The reaction O-AlMeCl* + H → O-AlCl(CH2)* + H2 (hydrogen abstraction by a radical; following O-H* + AlMe2Cl → O-AlMeCl* + CH4; the grafted Al is bonded to one O and one OH of the surface) on (101) surface of α-cristobalite SiO$_2$ with 4.9 Q³ silanols per nm² (1.63 nm² cell) was studied in r2SCAN+rVV10, where its zero-point energy correction to the activation barrier from the adsorbed state equals -0.05 eV, its ΔZPE (separated reactants → transition state) equals -0.02 eV and its reaction zero-point energy change ΔZPE (infinitely separated reactants to infinitely separated products) equals -0.09 eV.

The reaction NH3(g) → NH2* + H* (dissociative adsorption) at the two atoms of the upper terrace's last dimer (bare Si and bare Si) on clean Si(001)-2×1 with rebonded SB steps (4.73 nm² cell) was studied in r2SCAN+rVV10 (remark: the steps were kept buckled, though a level form with spins is lower in some methods), where its zero-point energy correction to the activation energy from the adsorbed state equals -0.20 eV, its ZPE(TS) − ZPE(separated reactants) equals -0.06 eV, its ZPE(adsorbed state before reaction) − ZPE(separated reactants) equals 0.14 eV and its ΔE$_{ZPE}$ of the product state, referenced to the separated reactants equals -0.01 eV.